DFT results

| compound | system | method | remark | κ<sub>lat</sub>(200 K) [W/m·K] | κ<sub>lat</sub>(400 K) [W/m·K] | κ<sub>lat</sub>(600 K) [W/m·K] |
|---|---|---|---|---|---|---|
| 3C-silicon carbide | Ti<sub>Si</sub> center, with 1 × 10²⁰ cm⁻³ of charge-neutral defects | PBEsol (partly with r2SCAN force constants) + T-matrix and Boltzmann transport | the same calculation in r2SCAN missed its lab check; may not be converged in the phonon mesh; from a small supercell, whose images affect the defect strongly | 398 | 195 | 134 |